Computed values

formula  symmetry  system  method  M_tot(with vacancy) − M_tot(pristine) [μB]
MoO4Ta  Cmmm, orthorhombic  neutral vacant molybdenum site (VMo)  r²SCAN+U  0.00
ordered Ta1.25Nb0.75C  P3m1, trigonal  neutral vacant carbon site (VC)  r²SCAN  0.00